DFT results

r2SCAN+rVV10 gives initially bare W(110), after adsorbing 7.1 Br per nm² (0.85 nm² cell) a mean Bader charge (added Br bonded to 3 W) of -0.52 e and a mean Br-W bond length (added Br bonded to 3 W) of 2.734 Å.
PBEsol gives the polar Pca2₁ phase of ZrO₂ with 6.25 cat.% Y and 6.25 cat.% V (stress-free, one quasi-random Zr28Y2V2O64 cell, single domain, axis 1 the long one and 3 along the polarization as counted from fluorite) (remark: not checked against measurements) an elastic constant C44 of 67 GPa, an elastic constant C55 of 58 GPa and an elastic constant C66 of 71 GPa.
r2SCAN with semicore states predicts that an O atom (bonded to 3 Ga at 1.92 to 2.09 Å) in amorphous oxide of In and Ga in the atomic ratio 1:2 (defect-free, quenched sample 5) (remark: such values missed their lab check; a learned potential made the glass) has a quadrupole coupling C_Q of ¹⁷O of -3.39 MHz.
HISS predicts that a S–vacancy defect pair (S_O–V_Ga) in beta-gallium oxide in C2/m (on the Ga site with 4 O neighbours at a mean 1.84 Å and the O site with 3 Ga neighbours at a mean 1.87 Å, net spin 1 μB at charge 0 and 0 μB at charge -1) (remark: the same atoms are lower as another defect; such barriers missed their lab check, and real ones can be far lower) has a classical capture barrier from the configuration-coordinate curves (electron capture at charge 0) of 0.03 eV and a Marcus capture barrier (electron capture at charge 0) of 0.04 eV.
ωB97X-D3(BJ) predicts that gaseous TaBrCl4 has a dipole moment of 0.18 D.
r2SCAN gives an In atom (bonded to 5 O; to 4 O without the defect; 2.83 Å from the defect) at interstitial H (charge -1; as a hydroxyl; nearest metals In at 2.6 Å, In at 2.8 Å, In at 2.8 Å, In at 2.8 Å and In at 3.2 Å) in amorphous oxide of In and Zn in the atomic ratio 2:1 (remark: such values missed their lab check, which had only other elements; a learned potential made the glass; it may ionize in a larger cell; metals trap two of the electrons, and in HSE06 such forms are almost never as stable as charge +1; includes a lasting rearrangement of the glass) a quadrupole coupling C_Q of ¹¹⁵In of -240 MHz and a field-gradient asymmetry η of 0.87.
HSE06 predicts that a C–H defect pair (Cᵢ–Hᵢ) in diamond (carbon) (net spin 1 μB at charge 0 and 0 μB at charge -1) (remark: such values missed their lab check) has a relaxation energy (charge 0, from the geometry of charge -1) of 0.06 eV, a Huang Rhys factor (charge 0, from the geometry of charge -1) of 0.67, an effective phonon energy (charge 0, along the 0/-1 configuration coordinate) of 92 meV, a relaxation energy (charge -1, from the geometry of charge 0) of 0.06 eV, a Huang Rhys factor (charge -1, from the geometry of charge 0) of 0.66 and an effective phonon energy (charge -1, along the 0/-1 configuration coordinate) of 91 meV.
r2SCAN-D4/SMD//B3LYP-D4 with no outer waters predicts that the aqueous conversion of [Sc(C6H4O2)2(H2O)2]⁻ (distorted octahedral, singlet, ligand bound by 4 phenolic O) to [Sc(C6H4O2)2(H2O)3]⁻ (octahedral, singlet, ligand bound by 3 phenolic O) (balanced by liquid water; ligand, in any protonation state: catecholate) (remark: not checked against measurements) has a standard Gibbs energy change at 25 °C of 24.3 kJ/mol.
HSE06 predicts that an adsorbed Ni adatom on a free-standing single puckered layer of GeSe (remark: depends on the cell's size; an unsure charge correction; such values missed their lab check) has a transition level above valence band (+2/+1) of -0.42 eV, a transition level below conduction band (+2/+1) of 2.33 eV and a transition level relative to the vacuum level (+2/+1) of -5.54 eV.
HSE06 on r2SCAN+rVV10 geometries predicts that m-phase HfO₂ (P21/c) containing strontium at 3.12% and molybdenum at 3.12% of all cations (stress-free, one quasi-random Hf30SrMoO64 cell) (remark: not checked against measurements) has a calculated band gap (counting any defect levels) of 2.86 eV.
r2SCAN with HSE06 band edges predicts that interstitial Pd in Ta3N5 in Cmcm (remark: a lower state may be missing) has a zero phonon line (hole capture at charge 0) of 1.32 eV, a relaxation energy (hole capture at charge 0) of 0.52 eV, a mean phonon energy (hole capture at charge 0) of 52 meV, a lower bound on the Huang Rhys factor (hole capture at charge 0) of 10.0, a classical barrier to nonradiative capture (hole capture at charge 0) of 0.31 eV and an emission width at 300 K (hole capture at charge 0) of 0.44 eV.
transition-state theory on HSE06-D3(BJ)//r2SCAN+rVV10 gives the etch step (*Ge)GeBr3 → *GeBr + GeBr2(g) (GeBr2 leaving) on Ge(111) surface with each topmost Ge atom bonded to one H atom (1.25 nm² cell) (remark: r2SCAN+rVV10 missed its lab check on barriers) a log10 of the rate constant of crossing the barrier in s⁻¹ (25 °C) of -6.0, a log10 of the rate constant of crossing the barrier in s⁻¹ (250 °C) of 2.1 and a log10 of the rate constant of crossing the barrier in s⁻¹ (600 °C) of 6.4.